CaBa8 (No. 139)
functional: r²SCAN+rVV10
cell volume per atom: 61.8 Å^3/atom

SnIn2PdPt2Y3 (No. 38), (0 1 0)-oriented surface, 19.9 Å thick layer
functional: mBEEF
workfunction: 3.63 eV

ordered Ti2CS0.5Se0.5 (No. 187), arsenic substituting for sulfur, on 1 of 4 sublattice sites
functional: DFT (PBEsol)
electronic DOS in a window of about ±0.4 eV centered on the Fermi energy: 0.296 states/eV per atom

ferberite (iron tungstate) (No. 13), (0 0 1)-oriented surface, 9.8 Å thick layer
functional: BEEF-vdW
net magnetic moment μ: 0.67 μB/atom

ordered Ga0.5Al0.5As0.5Sb0.5 (No. 8)
functional: DFT (PBEsol)
computed bandgap: 0.00 eV

Ni3Mo4 (No. 65), chromium substituting for molybdenum (15-fold site), on 1 of 16 sublattice sites
functional: HISS
spin polarisation near the Fermi level: 29.48 %
cell spin magnetic moment: 13.02 Bohr magnetons
largest local magnetic moment (spin contribution): 3.536 Bohr magnetons

Ir11PdTa4 (No. 38), small pair separation
functional: DFT (PBEsol)
remark: doubtful
pair interaction energy (negative = attractive): -0.017 eV

InZnRhZr (No. 216)
functional: r²SCAN+SOC
remark: doubtful: it includes the strain energy of another functional's geometry
enthalpy of formation: -0.55 eV per atom

InGaNAs (R3m), (11-20) surface, 3.7 Å film
functional: HSE06 hybrid DFT
E_vac − E_VBM: 5.73 eV

Cd3Pb4S7 (No. 8), neutral cadmium-site vacancy (site 3 of 3), 42-atom cell, μi = μi(pure element)
functional: HSE06 hybrid DFT
remark: doubtful: it includes the strain energy of another functional's geometry
E_form: 2.86 eV

Ga2MnS3Te (No. 1), zinc substituting for gallium (site 1 of 2), on 1 of 10 sublattice sites
functional: r²SCAN+rVV10
computed largest Eg near the Fermi energy: 1.288 eV
computed HOMO-LUMO gap: 0.026 eV

dimolybdenum nitride (No. 59), neutral nitrogen-site vacancy, 24-atom host supercell
functional: DFT-LDA
electronic DOS in a window of about ±0.4 eV centered on the Fermi energy: 0.545 states/eV per atom

Ru2Ni2Cu (I4/mmm)
functional: r2SCAN meta-GGA
cell volume per atom: 11.9 Å^3/atom

Ta3Pd7Au2 (I4/mmm), neutral Au-on-Pd antisite (next to 2 Au, 6 Pd and 4 Ta), 24-atom cell
functional: r2SCAN meta-GGA
electronic DOS in a window of about ±0.4 eV centered on the Fermi energy: 0.505 states/eV per atom

TlHg2AgS4 (No. 121), antimony substituting for mercury, on 1 of 8 sublattice sites
functional: PET-OMat-S+D3(BJ) (machine-learned potential)
energy of substitution: 0.60 eV

W3Li4Na2O12 (No. 2)
functional: MACE-MPA-0 (machine-learned potential)
cell volume per atom: 16.0 Å^3/atom